gas-phase electron–InClI collision process yielding the InI⁺ fragment ion, a neutral Cl atom and 2 free electrons / CCSD(T)//ωB97X-D3(BJ) (remark: not checked against measurements) / thermodynamic energy threshold E_thr at 0 K: 10.72 eV
dissociative electron ionisation of an isolated SnH(SiH3) molecule giving neutral Sn(SiH3), H⁺ and 2 outgoing electrons / PBE0-D3(BJ)//ωB97X-D3(BJ) (remark: not checked against measurements) / thermodynamic energy threshold E_thr at 0 K: 16.10 eV